Task: estimate the ωB97M-V//r2SCAN+rVV10 with a CCSD(T) cluster correction result for the reaction Si-H* + ZnEt2 → Si-ZnEt* + C2H6 (ligand exchange on a hydrogen-ended surface) on Si0.5Ge0.5(100)-(2×1), with one H on each dimer atom (1.22 nm² cell) (remark: not checked against measurements; one random arrangement of the alloy).
Answer: surface reaction barrier from the adsorbed reactant, E_act 1.58 eV, TS energy vs. separated reactants 0.98 eV, E_a,rev (from adsorbed products) 2.35 eV and overall kinetic barrier for reaction and desorption (largest cumulative climb between any state and a later one) 1.58 eV

Task: estimate the r2SCAN+rVV10 result for the reaction MoF6 → MoF5* + F* at a full inhibitor layer of acetic acid (bound by AcOH → C2H3O2* + ½ H2; 7.4 per nm²) on bare W(110) (1.48 nm² cell) (remark: not checked against measurements; a higher saddle may lie on the way; the adsorbed precursor is ionized, so this holds only at about one per cell; the inhibitors move aside, over an unknown barrier).
Answer: E_TS − E_IS, with the adsorbed state as initial state (IS) 3.61 eV

Q: What does rev-vdW-DF2//r2SCAN+rVV10 give for the reaction [C2F3O2]* + HfCp(NMe2)3 → NMe2* + [C2F3O2]Hf(C5H5)(NMe2)2* (HfCp(NMe2)3 = (cyclopentadienyl)tris(dimethylamido)hafnium) at a full inhibitor layer of CF3COOH (bound by CF3COOH → C2O2F3* + ½ H2; 6.1 per nm²), less one molecule per cell, on clean Cu(111) (lateral cell area: 1.48 nm²) (remark: not checked against measurements; from a constrained structure, not a true saddle; the adsorbed precursor is ionized, so this holds only at about one per cell)?
A: The E_TS − E_IS, with the adsorbed state as initial state (IS) is 2.18 eV.

Task: estimate the ωB97M-V//r2SCAN+rVV10 with a CCSD(T) cluster correction result for the etch step (*O)3Si(OH) + HI(g) → (*O)3SiI + H2O(g) (HI replacing OH) on amorphous SiO2 with 4.1 OH per nm² (at a site where one Si atom starts bonded to O at 1.59, O at 1.61, O at 1.64, O at 1.65 Å, 1.45 nm² cell) (remark: r2SCAN+rVV10 missed its lab check on barriers; a lower path may exist; one patch of a glass that a learned potential made; one site of one small amorphous model; the surface is metastable, as it has a lower form).
Answer: forward activation barrier starting from the adsorbed reactant 1.64 eV, E_TS relative to the separated reactants 1.38 eV and reverse activation barrier relative to the adsorbed products 1.21 eV

Q: What does r2SCAN+rVV10 give for the reaction Ru(dmpd)2 → Ru(dmpd)* + dmpd* (Ru(dmpd)2 = bis(2,4-dimethylpentadienyl)ruthenium) on amorphous HfO2 with 6.7 OH/nm² (lateral cell area: 1.19 nm²) (remark: this method missed its lab check on barriers; a lower path may exist; crowded by its periodic images; one patch of a glass that a learned potential made; other bonds change too; the saddle may be that of another motion)?
A: The E_TS − E_IS, with the adsorbed state as initial state (IS) is 2.97 eV and the apparent activation energy relative to the separated reactants is 1.48 eV.

Q: What does r2SCAN+rVV10 give for the reaction SiH2* → Si* + H2(g) (elimination from an adsorbed fragment; the group's H leaves with one of its own H atoms) bridging neighbouring atoms of two dimers in one row (Ge and Ge) on otherwise clean Ge(001)-2×1 (2.56 nm² cell) (remark: not checked against measurements)?
A: The activation energy barrier (E_a) is 1.92 eV and the E_a,rev (from adsorbed products) is 0.82 eV.

Q: What does r2SCAN+rVV10 give for the reaction WF6 → WF5* + F* on bare Co(0001) (0.84 nm² cell) (remark: this method missed its lab check on barriers; a higher saddle may lie on the way)?
A: The E_TS − E_IS, with the adsorbed state as initial state (IS) is 0.09 eV and the apparent activation energy relative to the separated reactants is -0.73 eV.

Task: estimate the rev-vdW-DF2//r2SCAN+rVV10 result for the reaction AlHMe2 → C2H6Al* + H* (by C-H scission, with the H going to the surface's N; AlHMe2 = hydridodimethylaluminium) on bare TiN(100) (1.16 nm² cell) (remark: r2SCAN+rVV10 missed its lab check on barriers).
Answer: E_TS − E_IS, with the adsorbed state as initial state (IS) 1.51 eV and apparent activation energy relative to the separated reactants -0.71 eV